DFT results

tetragonal Pd8Ru (I4/mmm, tetragonal) by r2SCAN meta-GGA -> total magnetic moment per atom 0.6 Bohr magnetons per atom
monoclinic Zr4Yb2O11 (Cm, monoclinic) by r2SCAN meta-GGA -> total magnetic moment per atom 0.0 Bohr magnetons per atom
CsKTcO4 (P21/m) by r2SCAN meta-GGA -> total magnetic moment per atom 0.1 Bohr magnetons per atom
orthorhombic VNiRb2S4 (Fddd, orthorhombic) by r2SCAN+rVV10 -> total magnetic moment per atom 0.0 Bohr magnetons per atom
CoRhIr4 (Pmmn) by r2SCAN meta-GGA -> total magnetic moment per atom 0.0 Bohr magnetons per atom
tetragonal GaCrIr2 (P4/mmm, tetragonal) by r2SCAN meta-GGA -> total magnetic moment per atom 0.0 Bohr magnetons per atom
Ba3AgSi2O8 (C2/m) by r2SCAN meta-GGA -> total magnetic moment per atom 0.0 Bohr magnetons per atom
V2Pd8Cu (C2/m) by r2SCAN meta-GGA -> total magnetic moment per atom 0.3 Bohr magnetons per atom